Computed values

Ba2Rh3IrGe4 in P-4m2 was studied in r2SCAN meta-GGA, where its calculated E_gap equals 0.00 eV.
Within r2SCAN meta-GGA, LaPt3Al2 in Cmcm is found to have an imaginary dielectric function ε2 (interband only) at 0.5 eV of 75, an imaginary dielectric function ε2 (interband only) at 0.75 eV of 51, an imaginary dielectric function ε2 (interband only) at 1 eV of 41, an imaginary dielectric function ε2 (interband only) at 1.25 eV of 38, an imaginary dielectric function ε2 (interband only) at 1.5 eV of 24 and an imaginary dielectric function ε2 (interband only) at 2 eV of 16.
RbCu2BrCl2 in P2_1/m was studied in HSE06 hybrid DFT, where its calculated minimum vertical gap between the valence and conduction bands equals 3.27 eV and its calculated electronic band gap Eg with SOC included equals 3.24 eV.
Within r2SCAN meta-GGA, BaNiRhSb2 in I-4m2 is found to have an ε′(633 nm) of -0.59 and an imaginary part of the dielectric constant at a wavelength of 633 nm of 9.8.